Calculated properties

| Compound | Space group | System | Functional | Result |
|---|---|---|---|---|
| Be5Te3Se2 | I-4m2 | electrons | r2SCAN+SOC | Seebeck coefficient α for a doping density of 1e+18/cm³ at 900 K -608 μV K⁻¹; Seebeck coefficient α for a doping density of 1e+19/cm³ at 900 K -410 μV K⁻¹; Seebeck coefficient α for a doping density of 1e+20/cm³ at 900 K -223 μV K⁻¹; Seebeck coefficient α for a doping density of 1e+21/cm³ at 900 K -84 μV K⁻¹ |
| zinc-blende CdSe | F-43m | electrons | r2SCAN+SOC | Seebeck coefficient α for a doping density of 1e+18/cm³ at 900 K -350 μV K⁻¹; Seebeck coefficient α for a doping density of 1e+19/cm³ at 900 K -171 μV K⁻¹ |
| chlorspodiosite (Ca2(PO4)Cl) | - | negative charge carriers (e⁻) | HSE06+SOC | Seebeck coefficient α for a doping density of 1e+18/cm³ at 900 K -550 μV K⁻¹; Seebeck coefficient α for a doping density of 1e+19/cm³ at 900 K -353 μV K⁻¹; Seebeck coefficient α for a doping density of 1e+20/cm³ at 900 K -169 μV K⁻¹ |
| Dy2O2(CN2) | P-3m1, trigonal | p-type conduction | r2SCAN+SOC | Seebeck coefficient α for a doping density of 1e+18/cm³ at 900 K 840 μV K⁻¹; Seebeck coefficient α for a doping density of 1e+19/cm³ at 900 K 641 μV K⁻¹; Seebeck coefficient α for a doping density of 1e+20/cm³ at 900 K 443 μV K⁻¹; Seebeck coefficient α for a doping density of 1e+21/cm³ at 900 K 246 μV K⁻¹ |